Q: What does r2SCAN+U give for Ce2I3Br2 in C2/m, no. 12?
A: The V/N is 37.7 Å3/atom.

Q: What does r2SCAN give for Al3Zn2Mg in Immm, no. 71?
A: The V/N is 17.1 Å3/atom.